Calculated properties

Q: What does LDA give for BaCa2I4Br2 (C2) (remark: doubtful: it includes the strain energy of another functional's geometry)?
A: The energy of mixing from BaCa2Br6 and BaCa2I6 in the P-31m structure is 0.300 meV/atom.